r²SCAN+U gives the strontium iron oxide Sr4Fe4O11 (space group Cmmm) a splitting between the top valence band and the next same-spin band of 0.00 eV.
r2SCAN meta-GGA predicts that Ca2Rh2Zn intermetallic (space group C2/c) has an abs. cross section per particle volume (small sphere in water, 400–700 nm) of 18 μm²/μm³ and an abs. cross section per particle volume (small sphere in water, 700–1350 nm) of 6.6 μm²/μm³.
r2SCAN meta-GGA gives NiPt8 (space group I4/mmm) a d(log moment)/d(log volume) of 1.42 and a bulk modulus of elasticity of 258 GPa.
r2SCAN meta-GGA gives TaNbW14 (space group Cmmm) a bulk resistivity times mean free path along the axis where the product is largest of 12.0 ×10⁻¹⁶ Ω m².
r²SCAN+U gives the magnesium cobalt aluminum oxide Mg30CoAlO32 (space group P4/mmm) a zz component of the Co electric-field-gradient tensor in its principal axis system of -1.21 ×10²¹ V/m², an asymmetry parameter η of the Co EFG tensor of 0.00, an absolute value of the nuclear quadrupole coupling constant of cobalt of 12.3 MHz, a highest pure quadrupole resonance frequency of cobalt of 2.64 MHz, a zz component of the Al electric-field-gradient tensor in its principal axis system of 0.55 ×10²¹ V/m² and an asymmetry parameter η of the Al EFG tensor of 0.00.
r2SCAN meta-GGA gives LaAg4In2 intermetallic (space group I4/mmm) a volume per atom of 21.4 Å³/atom.
r2SCAN meta-GGA predicts that TaVRh6 intermetallic (space group P4/mmm) has a shear modulus μ of 166 GPa, a Young's modulus E of 416 GPa, a lateral contraction ratio ν of 0.26, a ρ_calc of 12.6 g/cm^3, a bulk modulus of elasticity of 283 GPa and a universal anisotropy index A^U of 0.34.
r2SCAN meta-GGA predicts that Ag2Au3Zn7 intermetallic (space group P2/m) has a reflectivity at 450 nm of 70 %, a reflectivity at 550 nm of 71 %, a reflectivity at 633 nm of 71 % and a reflectivity at 650 nm of 71 %.